We ran HSE06 (partly with r²SCAN force constants) + T-matrix and Boltzmann transport on an As substitutional on Al in cubic AlSb in F4̄3m (uncharged) (remark: the same calculation in r2SCAN missed its lab check; from a small supercell, whose images affect the defect strongly) and found that its κph (T = 300 K, n_def = 1 × 10¹⁷ cm⁻³) is 68.2 W/(m K), its lattice thermal conductivity (LTC) with 1 × 10^18 defects/cm^3 at T = 300 K is 64.7 W/(m K), its κph (T = 300 K, n_def = 1 × 10¹⁹ cm⁻³) is 48.1 W/(m K), its 300 K lattice thermal conductivity at a defect density of 1E20 cm-3 is 20.4 W/(m K) and its lattice thermal conductivity at 300 K for a defect concentration of 1 × 10²¹ cm⁻³ is 5.83 W/(m K).
We ran transition-state theory on r²SCAN-D4//PBE0-D3(BJ) on the gas-phase reaction Ta(NMe2)5 + HF → TaF(NMe2)4 + HNMe2 (remark: not checked against measurements; the reactants first form a complex; the barrier from the reactants' complex may be much higher) and found that its lg(k′/s⁻¹) at 400 °C and 100 Pa coreactant partial pressure, pseudo-first-order is 6.4.
When gaseous NiHI (name: hydridoiodonickel) is calculated with binary-encounter-Bethe (BEB) theory on Hartree-Fock orbitals with an ωB97M-V threshold (remark: not checked against measurements; Hartree-Fock's electronic state may differ from DFT's), the electron-impact ionisation rate coefficient for Maxwellian electrons at kT = 2 eV is 5.6e-16 m³/s, the electron-impact ionisation rate coefficient for Maxwellian electrons at kT = 3 eV is 3.8e-15 m³/s, the electron-impact ionisation rate coefficient for Maxwellian electrons at kT = 5 eV is 2e-14 m³/s and the electron-impact ionisation rate coefficient for Maxwellian electrons at kT = 10 eV is 8.3e-14 m³/s.
When the reaction CHCHCH* → CHCHC* + H* on Ni-terminated δ-Ni2Si(100) (axes b < a < c) is calculated with harmonic transition-state theory on RPBE//rev-vdW-DF2, the log10 of the rate constant of the forward reaction in s⁻¹ at 200 °C is 6.0, the log10 of the rate constant of the forward reaction in s⁻¹ at 300 °C is 7.2, the log10 of the rate constant of the forward reaction in s⁻¹ at 400 °C is 8.2 and the log10 of the reverse rate constant in s⁻¹ at 300 °C, per site at unit coverages is 8.9.
When a B substitutional on Si in low quartz (SiO₂) (ground-state structure at each charge state q) is calculated with HSE (remark: not checked against measurements), the charge-state -1 relaxation volume, Fermi level pinned to the valence band edge is -15.4 Å^3, the trace of the relaxation volume tensor for q = -1, EF at the CBM is -32.3 Å^3, the biaxial strain coefficient of the formation energy ((001) plane, tensile strain positive) in charge state -1, Fermi energy at the valence-band maximum is 48 meV/%, the strain sensitivity of the defect formation energy under [100] uniaxial tensile stress, signed minimum over orientations (q = -1, Fermi level at VBM) is 7 meV/% and the maximum strain derivative of the defect formation energy over orientations, uniaxial tension along [100], charge state -1, Fermi level at the VBM is 31 meV/%.
We ran LAK on r²SCAN geometries on a Zn atom (bonded to 4 O; 3.14 Å from the defect) at an O vacancy holding one H (charge -1; as H on metal; the missing O was bonded to 2 In and 1 Ga; nearest metals In at 1.9 Å, Ga at 1.9 Å, In at 2.1 Å, Zn at 3.9 Å and Zn at 3.9 Å) in a-InGaZnO₄ at a low density of 5.53 g/cm³ (remark: such values missed their lab check; a learned potential made the glass; metals trap two of the electrons, and in HSE06 such forms are almost never as stable as charge +1; the sign means little, as η is near 1) and found that its zinc-67 quadrupolar coupling C_Q is 22.6 MHz.
We ran r²SCAN + a Boltzmann size-effect model on δ-AuSn in P63/mmc ((10-10) top surface, current in that plane and perpendicular to [-12-10], single crystal with fully diffuse surfaces) (remark: not checked against measurements; its bulk resistivity comes from a calculation that missed its lab check) and found that its ρ(295 K) of a square wire, w = h = 5 nm is 45.5 μΩ-cm, its ρ(295 K) of a square wire, w = h = 10 nm is 29.3 μΩ-cm and its ρ(295 K) of a square wire, w = h = 20 nm is 21.0 μΩ-cm.
When orthorhombic ScSi in Cmcm (0.2 at.% Si-rich) is calculated with r²SCAN + transition-state theory with r²SCAN vibrations (remark: this method missed its lab check on diffusion in compounds; a lower path may exist), the activation energy for net-transport (non-tracer) diffusion of whole formula units along the b axis at 300 °C is 3.56 eV, the common logarithm of the b-axis net-transport diffusivity (not the tracer value) of whole formula units in cm²/s at 100 °C is -49.5, the common logarithm of the b-axis net-transport diffusivity (not the tracer value) of whole formula units in cm²/s at 300 °C is -32.8, the common logarithm of the b-axis net-transport diffusivity (not the tracer value) of whole formula units in cm²/s at 400 °C is -28.2, the frequency factor of the diffusion coefficient for net transport of entire formula units in the b direction (not tracer diffusion) is 0.03 cm²/s and the b-axis activation volume for net diffusive transport of whole formula units (not tracer diffusion) is 1.08 atomic volumes.
When polar orthorhombic (Pca21) Hf0.5Zr0.5O2 with Y on 6.25% of the cation sites, Gd on 6.25% of the cation sites and compensating vacancies on 3.12% of the O sites (stress-free, one quasi-random Hf14Zr14Y2Gd2O62 cell, single domain, axis 1 the long one and 3 along the polarization as counted from fluorite) is calculated with GGA-PBEsol (remark: not checked against measurements), the C44 is 69 GPa, the C55 is 57 GPa and the C66 is 94 GPa.
When Cl migration by the interstitial mechanism in Ir in Fm-3m (under 1 bar of Cl2, as if the solution stayed dilute and no compound formed) is calculated with PBEsol + harmonic transition-state theory on rescaled r²SCAN geometries and vibrations (remark: not checked against measurements; the small cell strains the interstitial, raising its energy; the small cell strains the saddle, raising its energy), the log10 P (permeability in atoms/m/s, T = 100 °C) is -121.5, the log10 P (permeability in atoms/m/s, T = 400 °C) is -59.5 and the log10 P (permeability in atoms/m/s, T = 800 °C) is -30.8.
We ran B2GP-PLYP-D3(BJ)//ωB97X-D3(BJ) on gaseous ZrCl2(NH2)⁻ (singlet, anion of: amidodichlorozirconium) and found that its electronic energy of the triplet state with respect to the singlet state is 0.35 eV.
We ran ωB97X-D3(BJ) on gaseous Cu(acac)(PH3)⁺ (doublet, cation of: (acetylacetonato)(phosphine)copper) and found that its Hirshfeld atomic charge of Cu is 0.64 e, its total Hirshfeld charge of the acac fragment is 0.00 e, its Hirshfeld partial charge on the phosphine ligand is 0.36 e, its Hirshfeld spin population ρ_spin(Cu) is 0.61, its Hirshfeld spin population on the acetylacetonato ligand is 0.36 and its Hirshfeld spin on the phosphine ligand is 0.03.